Calculated properties

| compound | space group | case | experiment | theory | result |
|---|---|---|---|---|---|
| VMoS₄ | P-6m2 | - | - | LDA | magnetic moment 0.00 μB/atom |
| NaSbSe2 | R-3m | - | - | PBEsol | elastic constant C33 53.49 GPa; elastic constant C44 23.42 GPa; Poisson's ratio (Hill average) 0.255; longitudinal speed of sound in a polycrystal 3.767 km/s; transverse speed of sound in a polycrystal 2.159 km/s; elastic Debye temperature 243.1 K |
| fcc In | - | - | In (I4/mmm): band gap = 0 eV (a metal, no gap) | PW91 | theoretical band gap 0.00 eV |
| InAuO₂ | P6₃/mmc | +2.4% strain applied along the [11-20] axis | - | PET-OMat-S (machine-learned potential) | energy relative to the unstrained cell 2.860 meV/atom; uniaxial stress, positive in tension 2.473 GPa |